DFT results

Formula; Symmetry; System; Theory; Result
lanthanum indium silver sulfide La2In3AgS8; Imm2; -; PBEsol; volume 25.1 Å³ per atom
ordered Ga0.5Al0.5P0.5As0.5; R3m; -3% [0001] uniaxial strain; r2SCAN; mean transverse strain 0.611 %